1. RhPd3 in Pm-3m, neutral Rh vacancy, 32-atom cell: r2SCAN meta-GGA near-Fermi-level density of states (DOS, window half-width ≈ 0.4 eV) 1.661 states/eV per atom
2. CrPt5As in P4/mmm, Au-on-Pt substitution (12-fold site), 1-in-20 replacement: DFT (PBEsol) lattice constant a 3.915 Å, lattice parameter c 7.089 Å, average bond length at the dopant site (12 nearest neighbors) 2.781 Å, atomic volume change ΔΩ/Ω0 0.537 %
3. TaNbO5 in Pm, neutral missing Ta atom, relative to the pure elements, supercell of 28 atoms: DFT (PBEsol) formation energy 17.36 eV
4. ZrNi2Ga, (110) film, about 8 Å thick, with Ge for the outermost Ga: DFT (PBEsol) near-Fermi-level density of states (DOS, window half-width ≈ 0.2 eV) 0.684 states/eV per atom
5. Ti4TaRu (010) surface in C2/m, d_slab = 6.7 Å: DFT (PBEsol) vacuum work function 4.56 eV
6. Pt5In (010) surface in Cmmm, d_slab = 11.9 Å: DFT (PBEsol) vacuum work function 5.63 eV
7. TaNb3N4O4 in C2: SevenNet-l3i5 (machine-learned potential) shear modulus (VRH average) 43.34 GPa, E_VRH 120.8 GPa, maximum zone-centre vibrational frequency of the computational cell 827.8 cm⁻¹, mixing energy relative to TaNO and NbNO in the I41md structure -0.146 meV per atom, Poisson's ratio (Voigt–Reuss–Hill average) 0.394, vL (polycrystal) 6.470 km s⁻¹
8. Ti2NbSn in P4/mmm, Mo-on-Ti substitution, 1-in-16 replacement: PET-OMat-S (machine-learned potential) substitutional energy 0.52 eV
9. Ca6Mg2N in Fm-3m: r2SCAN meta-GGA lattice constant a 10.33 Å, ρ_calc 1.829 g/cm^3, average nearest-neighbor distance 2.703 Å, shortest interatomic distance d_min 2.432 Å
10. SrV2O6 in C2/m: DFT (PBEsol) (remark: without LO-TO splitting) maximum zone-center phonon frequency (no LO-TO splitting) 906 cm⁻¹
11. CrPO4F in C2/c, Cl substituting for O (site 1 of 2), 1 in 16: r2SCAN meta-GGA lattice constant a 6.628 Å, b-axis lattice constant 8.018 Å, lattice parameter c 7.186 Å, ⟨dNN⟩ at the dopant site 2.054 Å, atomic volume change ΔΩ/Ω0 4.081 %
12. TaWMoSi6 (110) surface in I4mm, d_slab = 9.1 Å: HSE06 hybrid DFT (remark: doubtful) near-Fermi-level density of states (DOS, window half-width ≈ 0.2 eV) 0.366 states/eV per atom
13. InAuZrTe3 in Cmcm, (010) surface, 7.5 Å film: r2SCAN meta-GGA vacuum work function 4.11 eV
14. NiSnTe4 in P2/m, neutral missing Te atom (next to 2 Ni), 24-atom supercell: DFT (PBEsol) greatest distance moved by any host atom 0.306 Å
15. Ni2CuAuTe8 in C2/m: DFT-LDA (remark: doubtful: it includes the strain energy of another functional's geometry) formation energy 0.03 eV atom⁻¹
16. WC-type MoN, Mg-on-Mo substitution, 1-in-27 replacement: PET-OMat-S (machine-learned potential) substitutional energy -1.30 eV
17. IrSn in P-3m1, Pt-on-Ir substitution, 1-in-18 replacement: DFT (PBEsol) substitutional energy -0.94 eV
18. Mg2Pt6B in Fm-3m, Ag-on-Mg substitution, 1-in-8 replacement: DFT (PBEsol) near-Fermi-level density of states (DOS, window half-width ≈ 0.4 eV) 0.530 states/eV per atom
19. CuAl7 in P1, neutral antisite Cu on the Al sublattice (next to 12 Al), 32-atom supercell: TM near-Fermi-level density of states (DOS, window half-width ≈ 0.4 eV) 0.343 states/eV per atom
20. Sc2AgGa2 in C2/m: MACE-MPA-0 (machine-learned potential) bulk modulus K 75 GPa
21. CoPt2Ni3 (11-20) surface in P3m1, d_slab = 3.9 Å: HSE06 hybrid DFT vacuum work function 4.64 eV
22. HfTiTaPd (110) surface in P4mm, d_slab = 9.1 Å: r2SCAN+SOC near-Fermi-level density of states (DOS, window half-width ≈ 0.2 eV) 1.014 states/eV per atom
23. Ge4SSeTe2 in R3m, P substituting for Te (site 1 of 2), 1 in 8: HSE06 hybrid DFT calculated largest gap near EF 0.326 eV, calculated energy separation between the highest filled and lowest empty states 0.000 eV
24. La6CO5 in C2/m, neutral H at an interstitial site, relative to the pure elements, supercell of 36 atoms: r2SCAN meta-GGA formation energy -0.14 eV